Q: What does MVS give for NaFe2IO6 in R3?
A: The computed smallest direct gap is 1.890 eV.

Task: estimate the rVV10 result for LaSc2H3At6 in Cm.
Answer: formation energy -1.03 eV/atom